First-principles data

With r2SCAN, we obtain for an H atom (neighbours Zn at 1.67 Å (which has 3 O), In at 1.83 Å (4 O); nearest O at 2.32 and 2.72 Å) at an O vacancy with one H 3.4 Å away (charge 0; as H on metal; the missing O was bonded to 3 In and 1 Zn; the metals nearest to the vacant site are Ga at 1.7 Å, In at 1.8 Å, In at 2.3 Å, Zn at 2.9 Å and In at 3.6 Å) in amorphous InGaZnO_x (In/Ga/Zn molar ratio 2/1/1) (remark: not checked against measurements; a learned potential made the glass; this form is never the stable one in HSE06) a ¹H isotropic hyperfine coupling constant of 10.6 MHz, a smallest-magnitude principal value of the ¹H hyperfine tensor of 9.2 MHz, a ¹H HFCC (intermediate-magnitude principal component) of 9.7 MHz and a largest-magnitude principal value of the ¹H hyperfine tensor of 12.9 MHz.